With DFT-PBEsol, we obtain for the band of the Si-O stretch of O bonded to Hf and Si (mixed with the Hf-O stretch of O bonded to Hf and Si; one mode per cell) at the reacting site after the step O-HfCl3* + H2Se → O-HfCl2(SeH)* + HCl (earlier: HfCl4 binds at O-H and loses Cl as HCl) on alpha-cristobalite SiO2 (101) surface carrying 4.9 × 10¹⁴ single silanols/cm² (supercell cross-section 1.6 nm²) (remark: not checked against measurements; the product may have lower forms) an infrared intensity per cell for polarization perpendicular to the surface of 290 km/mol.